r2SCAN+rVV10 gives a (1 0 0)-oriented surface of Ba3Zn2P4 [C2/m, monoclinic] (outermost layer P, subsurface Zn) a directionally averaged tensile surface stress of 1.2 N/m.
r2SCAN with HSE06 band edges predicts that a Fe_Sb center in BaSbO2Cl [Cmcm, orthorhombic] has a free-to-bound emission linewidth at 300 K (hole capture in charge state -1) of 0.68 eV.
r2SCAN with HSE06 band edges predicts that Sn on In's site in InAlP2 [I-42d] (remark: further charges may be stable) has a number of unpaired spins in charge state +1 of 0.00 and a number of unpaired spins in charge state 0 of 1.
HSE06 predicts that the (010) surface of La3NbO7 [Pnma] (ending in La over 2 O, from the bulk band edges) has a valence band maximum below the vacuum level of 3.84 eV.
r²SCAN gives Y2ZrS5 [Pnma] a calculated bandgap of 1.57 eV.
HSE06 gives H_i-Re_W in tungstenite (WS2) [P6_3/mmc, hexagonal] (remark: the donor level of Re_W is probably too deep) an association energy (Re_W (q = +1) + H_i (q = +1) → (Re_W–H_i) (q = +2), positive if bound) of -0.42 eV and an association energy (Re_W (q = 0) + H_i (q = 0) → (Re_W–H_i) (q = 0), positive if bound) of 1.19 eV.
r²SCAN gives a (0 0 1)-oriented surface of barite (BaSO4) (outermost layer O, subsurface O and Ba) an occupied surface-state energy relative to the VBM of 0.26 eV, a depth of empty surface states below the conduction band minimum of 0.48 eV and a directionally averaged tensile surface stress of 0.7 N/m.
r²SCAN gives a (10-11)-oriented surface of kagome FeGe (outermost layer a half-occupied layer of Fe, subsurface Ge) an E_vac − EF of 4.34 eV.